First-principles data

Compound, Symmetry, System, Method, Result
Ga₆Cu₃Ca₂, No. 167, -, r2SCAN, cell volume per atom 17.2 Å3/atom
La4Cu5Sb8, P4mm, -, r2SCAN, volumetric mass density 7.45 g/cc; E_compound − E_competing phases 25 meV atom⁻¹; cohesive energy of the solid 4.03 eV/atom; electronic DOS g(EF) 0.20 per eV per atom
V₂ZrK₂O₈, No. 147, -, r2SCAN+U, cell volume per atom 17.9 Å3/atom
AlCd₂CuS₄, No. 8, (31-1) surface plane, r2SCAN, surface energy 0.45 J/m^2
K3Cu(CN)4, R3c, -, DD-RSH-CAM with spin-orbit coupling, theoretical bandgap 8.23 eV
Mn₆TbGe₆, No. 191, -, r2SCAN, volumetric mass density 8.09 g/cc; E_compound − E_competing phases 38 meV atom⁻¹; electronic DOS g(EF) 0.26 per eV per atom
CuMgInTe3, Cm, -, HSE06, "a-axis lattice thermal conductivity at room temperature (BTE, HSE06) 5.00 W/mK; HSE06 phonon thermal conductivity in the b direction at room temperature from Boltzmann transport theory 6.91 W/mK; c-axis lattice thermal conductivity at room temperature from the Boltzmann transport equation with HSE06 4.90 W/mK; phonon mean free path at which the normalized cumulative κL reaches 0.5 (BTE with HSE06, T = 300 K) 106.1 nm; orientation-averaged phonon thermal conductivity at room temperature excluding phonon-isotope scattering (BTE with the HSE06 hybrid functional) 5.76 W/mK; τ_4ph⁻¹/τ_tot⁻¹ for heat-carrying phonons at room temperature (HSE06, Boltzmann equation) 17.0 %"
Ga₃ScN₄, No. 8, -, Boltzmann equation in r2SCAN, "relative coherence contribution to the lattice thermal conductivity at room temperature (BTE, r2SCAN) 0.00 %; highest-to-lowest directional ratio of lattice thermal conductivity κl at room temperature obtained by solving the BTE with r2SCAN force constants 1.50; smallest principal value of the lattice thermal conductivity tensor at room temperature from the Boltzmann transport equation with r²SCAN 54.50 W/mK; mean phonon Γ/ω at room temperature (r2SCAN BTE) 0.40 %; BTE-calculated mean phonon thermal conductivity κph at room temperature using the r²SCAN functional 65.93 W/mK; direction-averaged κL (r2SCAN, 300 K, 20 nm grains) 11.9 W/mK"